DFT results

compound & space group & theory & result \\
\hline
Sr$_{2}$AgGe$_{2}$Si & No. 69 & r2SCAN meta-GGA & Sr 4d PDOS at E$_{F}$ (states/eV/Sr atom) 0.16; Ag 4d PDOS at E$_{F}$ (states/eV/Ag atom) 0.014; Ge 4s PDOS at E$_{F}$ (states/eV/Ge atom) 0.005; Ge 4p PDOS at E$_{F}$ (states/eV/Ge atom) 0.14; Si 3p PDOS at E$_{F}$ (states/eV/Si atom) 0.095 \\
MgFeSn$_{2}$ & No. 63 & r2SCAN meta-GGA & Fe 3d PDOS at E$_{F}$ (states/eV/Fe atom) 1.01; Sn 5s PDOS at E$_{F}$ (states/eV/Sn atom) 0.028; Sn 5p PDOS at E$_{F}$ (states/eV/Sn atom) 0.29 \\
CaCr4O8 & R-3m & r2SCAN+U & Ca 3d PDOS at E$_{F}$ (states/eV/Ca atom) 0.014; Cr 3d PDOS at E$_{F}$ (states/eV/Cr atom) 0.61; O 2p PDOS at E$_{F}$ (states/eV/O atom) 0.19 \\
Ta$_{3}$Pt$_{2}$N & No. 213 & r2SCAN meta-GGA & Ta 5d PDOS at E$_{F}$ (states/eV/Ta atom) 0.71; Pt 5d PDOS at E$_{F}$ (states/eV/Pt atom) 0.38; N 2p PDOS at E$_{F}$ (states/eV/N atom) 0.088 \\
Hf3NbC4 & Cmmm & r2SCAN meta-GGA & Hf 5d PDOS at E$_{F}$ (states/eV/Hf atom) 0.16; Nb 4d PDOS at E$_{F}$ (states/eV/Nb atom) 0.38; C 2p PDOS at E$_{F}$ (states/eV/C atom) 0.15 \\
ScRuSb$_{2}$ & No. 129 & r2SCAN meta-GGA & Sc 3d PDOS at E$_{F}$ (states/eV/Sc atom) 0.46; Ru 4d PDOS at E$_{F}$ (states/eV/Ru atom) 0.38; Sb 5s PDOS at E$_{F}$ (states/eV/Sb atom) 0.025; Sb 5p PDOS at E$_{F}$ (states/eV/Sb atom) 0.24 \\
Ti6CuC4 & Cmcm & r2SCAN meta-GGA & Ti 3d PDOS at E$_{F}$ (states/eV/Ti atom) 0.53; Cu 3d PDOS at E$_{F}$ (states/eV/Cu atom) 0.15; C 2p PDOS at E$_{F}$ (states/eV/C atom) 0.071 \\
Gd$_{3}$Mg$_{3}$CuAl$_{2}$ & No. 189 & r2SCAN meta-GGA & Gd 5d PDOS at E$_{F}$ (states/eV/Gd atom) 0.69; Gd 4f PDOS at E$_{F}$ (states/eV/Gd atom) 0.020; Cu 3d PDOS at E$_{F}$ (states/eV/Cu atom) 0.035; Al 3p PDOS at E$_{F}$ (states/eV/Al atom) 0.40 \\